Compound & Case & Functional & Remark & Result \\
\hline
reaction HfCpCl2* → HfCpCl* + Cl* on Si-terminated HfSi(210) (axes b < c < a) & - & harmonic transition-state theory on rev-vdW-DF2 & this method missed its lab check on barriers & log10(k$_{f}$/s⁻¹) at 200 °C 6.3; log10(k$_{f}$/s⁻¹) at 300 °C 7.4; log10(k$_{f}$/s⁻¹) at 400 °C 8.2 \\
Au_1 on clean InAs(110) & - & rev-vdW-DF2 & the same calculation in r2SCAN+rVV10 missed its lab check on barriers; the adatom is metastable, as it's lower once it enters or rearranges the surface & E$_{a}$ for hopping along the fast-diffusion direction 0.058 eV \\
the aqueous cleavage of the Si-Si bond of Si(OH)3-Si(GeH3)3 (a cluster model of SiGe) by OH⁻ & 3 further explicit waters, etchant at 1 mol/L, associative path & LC-ωPBE-D3(BJ)/SMD//B3LYP-D4 & this method missed its lab check & ΔG‡(25 °C, largest rise from reactants or any earlier minimum) 56.0 kJ/mol; log₁₀(k$_{TST}$/s⁻¹) per bond (25 °C, [etchant] = 1 M) 3.0 \\
amorphous indium zinc oxide with an atomic In:Zn ratio of 1:3 & O atom (bonded to 2 In and 2 Zn; 2.59 Å from the defect) at an O vacancy with one H 3.4 Å away (charge -1; as H on metal; the missing O was bonded to 4 Zn; the metals nearest to the vacant site are In at 1.8 Å, Zn at 1.9 Å, Zn at 1.9 Å, Zn at 2.7 Å and Zn at 3.1 Å) & DFT (r2SCAN) & not checked against measurements; a learned potential made the glass; it may ionize in a larger cell; metals trap two of the electrons, and in HSE06 such forms are almost never as stable as charge +1; without the cell's charged background, about 0.2 eV higher per unit of positive charge; with the core hole its sign may differ & initial-state O 1s core-level binding energy shift relative to the O average in the defect-free film -0.36 eV; defect-induced initial-state shift in the O 1s binding energy of the same atom -0.15 eV \\